Computed values

We ran r²SCAN on Cl on O's site in amorphous In-Ga-Zn oxide (In:Ga:Zn = 2:3:1) (charge +1, as a chloride ion, with Cl bonded to Ga at 2.34 Å, Ga at 2.63 Å, In at 2.64 Å) (remark: a learned potential made the glass) and found that its highest harmonic wavenumber of the defect's atoms, with the host held is 282 cm-1 and its Bader charge of that Cl is -0.64 e.
When a Zn atom (bonded to 4 O; 2.83 Å from the defect) at interstitial H (charge -1; as H on metal; nearest metals Zn at 1.6 Å, In at 2.1 Å, Ga at 2.7 Å, Zn at 2.8 Å and In at 3.2 Å) in a-InGaZnO (In:Ga:Zn = 2:1:1) is calculated with r²SCAN (remark: such values missed their lab check; a learned potential made the glass; usually not the lowest form at this charge; the sign means little, as η is near 1), the quadrupole coupling C_Q of ⁶⁷Zn is -10.5 MHz and the field-gradient asymmetry η is 0.92.
We ran B2GP-PLYP-D3(BJ)//ωB97X-D3(BJ) on the splitting of a free CHF2CF2 molecule into neutral CHF2CF and F fragments (parent molecule: 1,1,2,2-tetrafluoroethyl radical) (remark: not checked against measurements) and found that its bond dissociation energy at 0 K is 4.82 eV.
We ran r²SCAN on La incorporated on the Sr sublattice in antiferrodistortive STO (charge +1, atom: Sr with 12 O at 2.64 to 2.90 Å, 3.9 Å from the defect) and found that its Bader charge of Sr (ground state) is 1.63 e and its change in the Bader charge of Sr (from the perfect crystal) is 0.00 e.
When the gas-phase reaction ZnI2 → ZnI + I is calculated with a collision-limit estimate on CCSD(T)//PBE0-D3(BJ) (remark: not checked against measurements), the log10 of an upper bound on the high-pressure rate constant in s⁻¹ (200 °C) is -17.8, the log10 of an upper bound on the high-pressure rate constant in s⁻¹ (300 °C) is -11.8 and the log10 of an upper bound on the high-pressure rate constant in s⁻¹ (400 °C) is -7.5.
We ran optB88-vdW on rev-vdW-DF2 geometries on an ordered monolayer of the carboxylic acid C13H10O2 (R-COOH → RCOO* + ½ H2, R = biphenyl-4-yl) on bare Ru(0001) (3.97 molecules per nm², 2 per cell) (remark: this kind of calculation missed its lab check; such changes were mostly too negative; noisy by about 0.05 eV) and found that its change in work function on coating is -1.79 eV.
We ran PBEsol on HSE06 geometries on the complex formed by a substitutional N dopant and a substitutional Sn dopant in diamond cubic silicon (charge 0, spin 1/2, about C3v symmetry, nucleus: Sn with 3 Si at 2.54 Å and 1 N at 2.84 Å, part of the defect and with the most spin) (remark: the isotropic part lacks core polarization) and found that its isotropic ¹¹⁹Sn hyperfine coupling a is -1498 MHz and its axial ¹¹⁹Sn hyperfine coupling b (A∥ = a + 2b) is -237 MHz.
We ran rev-vdW-DF2 on r2SCAN+rVV10 geometries on the reaction Hf-O + HBr → Hf-Br + H-O of one molecule with one Hf-O bond in HfO2 in the amorphous state (for one 2.12 Å bond chosen as representative, with 6 O around the Hf under attack and 4 Hf around the leaving O, at 89°, 102° and 137° to the bond) (remark: the same calculation in r2SCAN+rVV10 missed its lab check on reaction energies; a learned potential made the glass; other bonds change too; the search is unsure in glasses with a metal; the molecule falls apart with no barrier) and found that its reaction energy (from the free gas and the empty glass, negative if favourable) is 2.73 eV.